Calculated properties

When tetragonal LaAgNb<sub>2</sub>O<sub>7</sub> (space group I-4m2, no. 119) is calculated with derived from the RPA on formation and cohesion (on r2SCAN's orbitals), the RPA formation energy per O atom is -4.20 eV. We ran derived from the RPA on formation and cohesion (on r2SCAN's orbitals) on rhombohedral ZnHfO<sub>3</sub> (space group R-3c, no. 167) and found that its RPA formation energy per O atom is -4.80 eV. We ran derived from the RPA on formation and cohesion (on r2SCAN's orbitals) on monoclinic Ca<sub>2</sub>LaTaO<sub>6</sub> (space group P2<sub>1</sub>, no. 4) and found that its RPA formation energy per O atom is -5.69 eV. We ran derived from the RPA on formation and cohesion (on r2SCAN's orbitals) on cubic pyrochlore calcium pyrotantalate and found that its RPA formation energy per O atom is -5.12 eV.